## Ag₂PtCl₆ (R3̄, no. 148)
optB86b-vdW results
magnetization M: 0.0 μB/atom

## BiAlBr₆ (C2/m, no. 12)
r2SCAN+D4 results
magnetization M: 0.0 μB/atom

## PbHf(BO₃)₂ (R3̄, no. 148)
DFT-r2SCAN results
magnetization M: 0.0 μB/atom

## AsI₃ (C2/c, no. 15)
r2SCAN+D4 results
magnetization M: 0.0 μB/atom

## BaMg₂Cu₂ (I4/mmm, no. 139)
DFT-PBE results
magnetization M: 0.0 μB/atom

## BaCuScSe₃ (Cmcm, no. 63)
DFT-r2SCAN results
magnetization M: 0.0 μB/atom

## Ac₃AgSnS₇ (P2₁, no. 4)
DFT-HSE06 results
magnetization M: 0.0 μB/atom

## YRhGe2 (Pnma)
DFT-r2SCAN results
magnetization M: 0.0 μB/atom

## Sr₂ZnAs₂ (Pmmn, no. 59)
DFT-r2SCAN results
magnetization M: 0.0 μB/atom

## NpPt2Ge2 (P21/c)
DFT-PBEsol results
magnetization M: 0.0 μB/atom

## SrAgSi₃ (I4mm, no. 107)
DFT-r2SCAN results
magnetization M: 0.0 μB/atom

## Hf₃GeO₈ (I4̄2m, no. 121)
DFT-r2SCAN results
magnetization M: 0.0 μB/atom

## Tl₄(OCN)Cl₃ (R3m, no. 160)
DFT-r2SCAN results
magnetization M: 0.0 μB/atom

## YWC2 (Pnma)
DFT-PBE results
magnetization M: 0.0 μB/atom

## Sr2FeSiO6 (Fm-3m)
PBE+U results
magnetization M: 0.6 μB/atom

## MgNiGe (Imma, no. 74)
DFT-r2SCAN results
magnetization M: 0.0 μB/atom

## Ba3Cu2Te4 (I-42d)
DFT-PBE results
magnetization M: 0.0 μB/atom

## Sr₂TcO₄ (I4/mmm, no. 139)
DFT-r2SCAN results
magnetization M: 0.0 μB/atom

## MgCu₂Si₂ (I4/mmm, no. 139)
DFT-r2SCAN results
magnetization M: 0.0 μB/atom

## CsLaHf₂O₆ (Cmmm, no. 65)
DFT-r2SCAN results
magnetization M: 0.0 μB/atom

## BaTi3Bi5 (P6/mmm)
DFT-r2SCAN results
magnetization M: 0.0 μB/atom

## NaSrTiRuO6 (P-1)
r2SCAN+U results
magnetization M: 0.0 μB/atom

## (SeOCl₂)₂(Cl₂) (P1̄, no. 2)
r2SCAN+D4 results
magnetization M: 0.0 μB/atom

## V₂BeB₂ (P4/mbm, no. 127)
DFT-r2SCAN results
magnetization M: 0.0 μB/atom